* gaseous Ti(iPr)Cl3, name: trichloro(isopropyl)titanium: ωB97M-V//ωB97X-D3(BJ) Ti 3d weight in the excess-electron MO of the relaxed anion 80 %, Cl 3p weight in the excess-electron MO of the relaxed anion 12 %, proportion of the additional electron's orbital in the relaxed negative ion not described by the free atoms' occupied shells 7 %, RMS orbital radius of the additional electron in the relaxed negative ion 1.2 Å